DFT results

second TS of hydrolytic Ga–Sb bond scission by H2O in aqueous Ga(OH)2(H2O)-SbH2 (a molecular model of GaSb), 3 further explicit waters, in pure water, hydrolysis; at this point: Ga-O forms and Ga-Sb breaks / B3LYP-D4/C-PCM / Ga-Sb distance (bond to the leaving group): 2.737 Å / magnitude of the imaginary frequency: 80 cm-1 / Ga-O distance (forming bond): 2.781 Å / angle between the forming bond and the bond to the leaving group: 170 degrees